Formula  Symmetry  System  Functional  Remark  Result
tetragonal Hg2SiS4  #121  (100) surface, 8.7 Å film  r²SCAN  -  surface energy 0.2 J/m²
NbPd5Al  P4/mmm  Zn substituting for Pd (11-fold site), 1 in 20  HISS  -  density of states within about 0.4 eV of the Fermi level 0.371 states/eV per atom
Hf2Zn  I4/mmm  (100) surface, 8.0 Å film  HSE06  -  calculated band gap 0.0 eV
cubic TiPdNiAl  #216  -  rev-vdW-DF2  doubtful: it includes the strain energy of another functional's geometry  formation energy -0.7 eV per atom